Calculated properties

| Crystal | Symmetry | Case | Theory | Theoretical direct band gap [eV] |
|---|---|---|---|---|
| InCl | Cmcm, orthorhombic | +1.2% uniaxial strain along [010] | LDA | 1.080 |
| BaMgFeH6 | F-43m, cubic | - | PBE0 | 4.180 |